SiI3OCH(CH2N(CH3)2)(CH3) at the Ni/Si-terminated NiSi(111) surface by rev-vdW-DF2 => shortest bond from adsorbate N to surface Si 2.08 Å, shortest bond from adsorbate I to surface Si 3.01 Å, C-C bond length within the adsorbate 1.52 Å, longest C-N bond length within the adsorbate 1.51 Å, C-O bond length within the adsorbate 1.45 Å, O-Si bond length within the adsorbate 1.64 Å
HNEt2 adsorbed on bare CoSi2(111), ending in a Si-Co-Si trilayer, coverage 0.91 per nm², intact by vdW-DF2 => shortest bond from adsorbate N to surface Si 2.11 Å